Computed values

compound  method  specific resistance AR [fΩ m²]
Ru (31-40) grain boundary with C at interstitial site 2  LDA (CP2K, on a learned potential's structure)  0.841
Σ3(111) grain boundary in Cu, second form, with C for its roomy atom and its tight atom taken out, in a 5-fold cell  LDA (SIESTA, on a learned potential's structure, single-ζ)  0.455
Mo Σ3(111) grain boundary  r²SCAN (our DFT code, on a learned potential's structure)  0.758
S-doped Mo Σ19(116) grain boundary (interstitial site 1)  LDA (CP2K, on a learned potential's structure)  1.164
Ru (10-11) GB with V_Ru (loose site) + V_Ru (tight site)  r²SCAN (our DFT code, on a learned potential's structure, mesh ang: 28, transmission mesh ang: 130)  0.267
O-doped Cu Σ19(331) grain boundary (interstitial site 1)  LDA (CP2K, on a learned potential's structure)  0.763
Σ13(510) GB of Cu (V_Cu at the loosely packed site, S_Cu at the tightly packed site)  r²SCAN (our DFT code, on a learned potential's structure)  0.529
a Σ3(111) grain boundary in Cu, second form  LDA (SIESTA, on a learned potential's structure, single-ζ, mesh ang: 56, transmission mesh ang: 200)  0.051
a (31-40) grain boundary in Ru, second form, with O for its roomy atom  r²SCAN (our DFT code, on a learned potential's structure, mesh ang: 28, transmission mesh ang: 130)  1.105
Mo Σ11(332) grain boundary with C at interstitial site 3, C substituted at the loose site and O substituted at the tight site  r²SCAN (our DFT code, on a learned potential's structure, transmission mesh ang: 130)  1.655
a Σ9(221) grain boundary in Mo with O for its roomy atom  LDA (CP2K, on a learned potential's structure, mesh ang: 28, transmission mesh ang: 130)  1.092